DFT results

compound, system, method, remark, result
substitutional O at the Ni site 3.3 Å below the Ni/Si-terminated NiSi(010) surface, "b < a < c setting, O relaxes off-site", rev-vdW-DF2, this method missed its lab check on pure metals, "substitution energy (O taken from gaseous H2O minus H2, Ni returned to ferromagnetic solid Ni) 2.00 eV; segregation energy (from the like site 5.0 Å deep, negative if this site is favored) -0.17 eV"
Br in place of one Si atom 0.4 Å below the Si-terminated NbSi2(10-12) surface, Br relaxes off the site, r2SCAN+rVV10 on rescaled rev-vdW-DF2 geometries, the same calculation in rev-vdW-DF2 missed its lab check on pure metals, "substitution energy (Br taken from gaseous HBr minus ½ H2, Si returned to solid Si) -1.34 eV; segregation energy (from the like site 4.1 Å deep, negative if this site is favored) -4.33 eV"